First-principles data

- bare Ru(0001), reaction [C4H9S]* + AlMe3 → Me* + [C4H9S]AlMe2* (AlMe3 = trimethylaluminium) at a full inhibitor layer of butanethiol (bound by BuSH → C4H9S* + ½ H2; 5.7 per nm²), less one molecule per cell,, 1.57 nm² cell: r²SCAN+rVV10 interatomic distance between the reacting aluminum and sulfur atoms at the transition state 2.96 Å, interatomic distance between the reacting aluminum and carbon atoms at the transition state 2.47 Å, interatomic distance between the reacting carbon and ruthenium atoms at the transition state 3.46 Å, interatomic distance between the reacting sulfur and ruthenium atoms at the transition state 2.38 Å
- gaseous Ir(CO)2⁻, singlet, anion of: dicarbonyliridium: ωB97X-D3(BJ) zero-point energy 0.431 eV, lowest harmonic vibrational frequency 83 cm^-1, harmonic wavenumber of the highest-frequency mode 1988 cm^-1
- diamond cubic Si (Fd-3m), In on Si's site next to a vacancy of Si, charge -2, spin 1/2, about C2h symmetry, nucleus: Si with 4 Si at 2.36 to 2.38 Å, 3.94 Å from the atom with the most spin, mean of 4 alike: PBEsol on HSE06 geometries (remark: the isotropic part lacks core polarization) ²⁹Si isotropic hf coupling (Axx + Ayy + Azz)/3 -8.92 MHz, anisotropic HF interaction constant b for ²⁹Si (defined by A∥ = a + 2b) -1.08 MHz
- gaseous SnMe3Br⁻, doublet, anion of: bromotrimethyltin: ωB97X-D3(BJ) Hirshfeld charge q(Sn) 0.26 e, least positive Hirshfeld group charge among the methyl ligands -0.26 e, most positive sum of stockholder (Hirshfeld) atomic charges over one methyl ligand -0.23 e, Hirshfeld charge q(Br) -0.54 e, net Hirshfeld spin population at the Sn site 0.55, min. Hirshfeld spin on one Me ligand 0.04
- perovskite compound SrZrO3, (111) layer biaxially strained by +2%, P21/c space group, pseudocubic axes a, b, c sorted from shortest to longest: PBEsol on r²SCAN+rVV10 geometries (remark: not checked against measurements) avg. O Born effective charge (BEC, aa component) -2.82 e, average Z*bb(O) -2.82 e, mean oxygen Born dynamical charge along c -2.80 e
- heavily doped InGaZnO4 (R3m) in which 3.1×10²¹ lutetium atoms per cm³ replace 25% of the indium atoms, periodically doped crystal, Ga and Zn segregated by layer, neutral dopants, cell held at the pristine r2SCAN size and shape, no spin-orbit interaction: LAK on r²SCAN geometries (remark: not checked against measurements) ratio of free-carrier concentration in the host bands to dopant concentration 0.00
- interstitial H in amorphous In-Ga oxide (In:Ga = 1:1), Fermi level at the conduction band minimum, against ½H2: HSE06 (relaxed in HSE06) (remark: a learned potential made the glass; the activation energy is too high, to judge by measurements) spread (σ) between samples of the lowest formation energy plus long-range migration barrier, charge +1 0.09 eV
- first intermediate in the aqueous cleavage of the B-O bond of B(OH)2-OSi(OH)3 (a cluster model of borosilicate glass) by water, 3 further explicit waters, in pure water, associative path; at this point: adduct: ωB97M-V/SMD//B3LYP-D4 WBI(B–O_leaving) 0.81, q_IAO(central B) 0.90 e, leaving O atom charge (IAO) -0.89 e